DFT results

Task: estimate the r2SCAN+rVV10 result for a surface Si atom (bonded to 3 N, and to O of the adsorbate; 0.2 Å above the adsorbate-free surface's top heavy atom) beside intact adsorbed MeOH on bare β-Si3N4(10-10) (coverage 0.76 per nm²).
Answer: shortest bond length Si-N 1.65 Å, longest bond length Si-N 1.68 Å and bond length Si-O (to the adsorbate) 1.82 Å